First-principles data

PET-MAD-S 1.6 (machine-learned potential) gives Mo3PtSe3STe4 [Cm] a transverse sound velocity vt of the polycrystalline aggregate of 2.032 km s⁻¹ and a θD from elastic constants of 237.0 K.

HSE03+SOC predicts that the In_Al defect in A15 V3Al (12.5% In substitution) has a D(E) averaged from about 0.4 eV below to about 0.4 eV above EF of 1.074 states/eV per atom.

DFT-r2SCAN gives a trigonal BaZn2Sb2(11-20) slab [P-3m1] (6.8 Å slab) a calculated smallest direct gap of 0.993 eV.

DFT-HSE06 gives the neutral v_Ge defect (site 2 of 3) in monoclinic Ge5Si7 [P2] (Ge-rich case, periodic cell with 48 atoms) (remark: doubtful: it includes the strain energy of another functional's geometry) a defect formation energy of 4.04 eV.

DFT-r2SCAN gives a neutral O vacancy in SrNiTeO6 [P312] (27-atom cell) a calculated max. energy gap near EF of 0.916 eV and a calculated highest occupied to lowest unoccupied eigenvalue gap of 0.916 eV.

vdW-DF2 predicts that Mg3TiTa3N8 [R-3m] has a D(E) averaged from about 0.4 eV below to about 0.4 eV above EF of 0.179 states/eV per atom.

r2SCAN+SOC gives the neutral v_Cu defect (site 2 of 5) in tetragonal Y2Cu7Al [P-4m2] (40 atoms/cell) a D(E) averaged from about 0.4 eV below to about 0.4 eV above EF of 0.497 states/eV per atom.

PET-OMAD-S (machine-learned potential) gives the neutral Y_Pt defect (site 4 of 4) in trigonal CaY3Pt8 [P3m1] (36-atom simulation cell, with respect to the elemental phases) a defect formation energy of 0.90 eV.

rev-vdW-DF2 gives a 2D form of trigonal Hf2ZrS3Se3 [P31m] (number of layers: 1) (remark: doubtful: it includes the strain energy of another functional's geometry) an E_form of -1.51 eV/atom.

DFT-r2SCAN gives tetragonal Sr4PbO5 [I4] an a-axis lattice constant of 8.150 Å and a unit-cell edge length c of 5.218 Å.

DFT-PBEsol gives the B_C defect (site 1 of 2) in hexagonal Ti4AlC3 [P6_3/mmc] (5.56% B substitution) a D(E) averaged from about 0.4 eV below to about 0.4 eV above EF of 0.306 states/eV per atom.

PET-OMat-S (machine-learned potential) predicts that monoclinic LaScZn8Ga4 [C2/m] has a V/N of 17.7 Å^3/atom.

DFT-HSE06 gives orthorhombic Zr2In [Cmcm] a D(E) averaged from about 0.4 eV below to about 0.4 eV above EF of 0.772 states/eV per atom.

DFT-HSE06 gives a neutral Te-on-Ca antisite (site 1 of 2) in Ca2AgTeO6 [P1] (30-atom cell) a D(E) averaged from about 0.4 eV below to about 0.4 eV above EF of 0.184 states/eV per atom.

HSEsol predicts that orthorhombic Zr2AgAuZn4 [Amm2] has a calculated Eg of 0.00 eV.

DFT-PBEsol predicts that the neutral v_Ga defect in tetragonal MnPd2Ga [P4/mmm] (32 atoms/cell) has an average displacement of first-nearest-neighbor atoms away from the defect site of -0.020 Å and a largest host-atom relaxation distance of 0.107 Å.

DFT-PBEsol predicts that the neutral v_Sc defect (next to 2 C and 1 N) in rhombohedral Sc8C3N [R-3m] (24 atoms/cell) has a D(E) averaged from about 0.4 eV below to about 0.4 eV above EF of 0.751 states/eV per atom.

vdW-DF2 predicts that a 2D form of monoclinic MgMn2Cl6 [C2/m] (number of layers: 1) (remark: not the ground state) has an electron affinity of 5.24 eV.

MS1 predicts that In substituting for Si in A15 Mo3Si [Pm-3n] (25% In) has a D(E) averaged from about 0.4 eV below to about 0.4 eV above EF of 0.473 states/eV per atom.

DFT-PBEsol predicts that the neutral O_i defect in cubic HfGe [Fm-3m] (32 atoms/cell) has a D(E) averaged from about 0.4 eV below to about 0.4 eV above EF of 0.276 states/eV per atom.

DFT-PBEsol gives cubic RuFeCoGa [F-43m] a K0 of 224 GPa.

DFT-PBEsol predicts that monoclinic InAlTe3 [Cc] has a V/N of 33.1 Å^3/atom.

DFT-r2SCAN gives a 2D form of triclinic HMnCl3 [P-1] (number of layers: 1) (remark: not the ground state; doubtful: it includes the strain energy of another functional's geometry) an E_form of -1.19 eV/atom.

DFT-PBEsol gives a monoclinic TiAl5(100) slab [C2/m] (11.7 Å slab) a workfunction of 4.06 eV.

DFT-r2SCAN gives the Mn_Fe defect in tetragonal BaFe2C2 [I4/mmm] (1 of 10 replaced) a D(E) averaged from about 0.4 eV below to about 0.4 eV above EF of 0.741 states/eV per atom.

DD-r2SCANH gives Cs2Hg3I8 [P1] a calculated max. energy gap near EF of 3.324 eV and a calculated highest occupied to lowest unoccupied eigenvalue gap of 3.324 eV.

SCAN+rVV10 predicts that tetragonal BaAg2Zn2 [I4/mmm] has a D(E) averaged from about 0.4 eV below to about 0.4 eV above EF of 0.456 states/eV per atom.

r2SCAN+SOC predicts that tetragonal SrRh2Sn2 [I4/mmm] has a D(E) averaged from about 0.2 eV below to about 0.2 eV above EF of 0.377 states/eV per atom.

DFT-PBEsol predicts that Sc6As4SeS [C2] has a V/N of 19.4 Å^3/atom.

DFT-r2SCAN predicts that the Se_Cl defect (next to 2 Cd and 2 Sr) in monoclinic SrPbCdO2Cl2 [Cm] (1 of 8 replaced) has a calculated max. energy gap near EF of 2.761 eV and a calculated highest occupied to lowest unoccupied eigenvalue gap of 0.287 eV.

DFT-HSE06 gives an orthorhombic ZnInNO(100) slab [Pca2_1] (5.9 Å slab) a surface formation energy of 0.98 J/m².

DFT-r2SCAN predicts that Ni substituting for W in triclinic CuWO4 [P-1] (1 in 4) (remark: not the ground state) has a total magnetic moment per cell of 3.994 μB and a largest single-site spin moment (m_max) of 0.864 μB.